Computed values

formula; symmetry; system; functional; remark; result
MgTiZn; P4/nmm; (100) surface, film thickness 7.9 Å; HSE06; -; density of states within about 0.2 eV of the Fermi energy 0.542 states/eV per atom
Sc4RhInGa2; R-3m; (11-20) surface, film thickness 7.1 Å; r2SCAN+rVV10+SOC; -; density of states within about 0.2 eV of the Fermi energy 0.785 states/eV per atom
Mg3Y2Co2; Cmmm; -; r2SCAN; -; density of states within about 0.2 eV of the Fermi energy 0.621 states/eV per atom
InBiO2; P6_3/mmc; (10-10) surface, film thickness 5.8 Å; r2SCAN; doubtful; density of states within about 0.2 eV of the Fermi energy 0.199 states/eV per atom
Sr2AgGa; P4/mmm; (110) surface, film thickness 13.5 Å; HSE06; doubtful; density of states within about 0.2 eV of the Fermi energy 0.591 states/eV per atom
SrZnGa; P63/mmc; -; HSE06; -; density of states within about 0.2 eV of the Fermi energy 0.675 states/eV per atom
NbRu4CuAl4; Amm2; (010) surface, 6.3 Å film; r2SCAN; -; density of states within about 0.2 eV of the Fermi energy 0.471 states/eV per atom
ordered PdGe0.5Si0.5; P4mm; (110) surface, film thickness 4.8 Å; HSE06; -; density of states within about 0.2 eV of the Fermi energy 0.124 states/eV per atom
AgCu2AuSn2; Cmcm; (010) surface, film thickness 12.6 Å; r2SCAN+SOC; -; density of states within about 0.2 eV of the Fermi energy 0.301 states/eV per atom
Ni3Au2CuSn6; P-31m; (10-10) surface, film thickness 6.1 Å; PBEsol; -; density of states within about 0.2 eV of the Fermi energy 0.540 states/eV per atom
Ti4NiZn; P4/mmm; -; HSE06; -; density of states within about 0.2 eV of the Fermi energy 0.500 states/eV per atom
YNiZn3; P21/m; (010) surface, 4.0 Å film; PBEsol; -; density of states within about 0.2 eV of the Fermi energy 0.579 states/eV per atom
Zr4CrZn3; P4/mmm; (110) surface, film thickness 4.6 Å; PBEsol; -; "density of states within about 0.2 eV of the Fermi energy 1.160 states/eV per atom; spin polarization near the Fermi level -8.93 %; largest atomic spin magnetic moment 0.784 μ_B"
ScNiAl4; P21/m; (110) surface, 7.6 Å film; HSE06; -; density of states within about 0.2 eV of the Fermi energy 0.417 states/eV per atom
Ti2RuAl3; P6_3/mmc; (10-10) surface, film thickness 4.4 Å; vdW-DF3-opt2; -; density of states within about 0.2 eV of the Fermi energy 1.312 states/eV per atom
Nb2CSe2; P-3m1; two-dimensional (2D) nanosheet, 2-layer; vdW-DF-C09; -; density of states within about 0.2 eV of the Fermi energy 0.195 states/eV per atom
MgMnRhPt; F-43m; (110) surface, film thickness 8.6 Å; r2SCAN; -; "density of states within about 0.2 eV of the Fermi energy 0.516 states/eV per atom; spin polarization near the Fermi level 10.88 %; largest atomic spin magnetic moment 4.098 μ_B"
LaYAgZn; P4mm; (110) surface, film thickness 7.7 Å; PBEsol; doubtful; density of states within about 0.2 eV of the Fermi energy 0.995 states/eV per atom
Pd6Ge2As; P-62m; (10-10) surface, film thickness 5.9 Å; PBEsol; -; density of states within about 0.2 eV of the Fermi energy 0.296 states/eV per atom
PtSbSe; P3m1; (11-20) surface, film thickness 15.5 Å; r2SCAN+SOC; -; density of states within about 0.2 eV of the Fermi energy 0.319 states/eV per atom
Zr2TiTe6; C2/m; -; HSE06+D3(BJ); -; density of states within about 0.2 eV of the Fermi energy 0.194 states/eV per atom
HfTaSi; -; thin (100)-oriented layer, thickness t ≈ 11 Å (ordered-cell indices), Nb substitution at the outermost Ta sites; r2SCAN; -; density of states within about 0.2 eV of the Fermi energy 0.696 states/eV per atom
AlBiS2; P2/c; (010) surface, film thickness 10.5 Å; TASK; -; density of states within about 0.2 eV of the Fermi energy 0.091 states/eV per atom
YCuSb2; P4/nmm; (100) surface, 10.6 Å film; TASK; -; density of states within about 0.2 eV of the Fermi energy 0.329 states/eV per atom
La6Ru2Zn; C2/m; -; optB88-vdW; -; density of states within about 0.2 eV of the Fermi energy 1.031 states/eV per atom
Ti2W; I4/mmm; (110) surface, film thickness 6.8 Å; r2SCAN+SOC; -; density of states within about 0.2 eV of the Fermi energy 1.596 states/eV per atom
VO2; I4/m; (100) surface, 5.0 Å film; PBEsol; -; "density of states within about 0.2 eV of the Fermi energy 0.505 states/eV per atom; spin polarization near the Fermi level 96.13 %; largest atomic spin magnetic moment 1.120 μ_B"
Y3PdIn2Al3; P-62m; (10-10) surface, film thickness 6.2 Å; PBEsol; -; density of states within about 0.2 eV of the Fermi energy 0.965 states/eV per atom
Zr3Pt2AuAl3; P-62m; (10-10) surface, film thickness 17.7 Å; rVV10; -; density of states within about 0.2 eV of the Fermi energy 0.601 states/eV per atom
Pt3Au2; -; thin (0001)-oriented layer, ~12 Å slab cut parallel to {111} of the cubic parent structure, with Pd occupying the outermost Pt sites; LDA; -; density of states within about 0.2 eV of the Fermi energy 1.042 states/eV per atom
CuInSn2; P4/mmm; (110) surface, film thickness 6.8 Å; AM05; -; density of states within about 0.2 eV of the Fermi energy 0.309 states/eV per atom
IrRh; Pmmn; (110) surface, film thickness 6.6 Å; r2SCAN; -; density of states within about 0.2 eV of the Fermi energy 1.316 states/eV per atom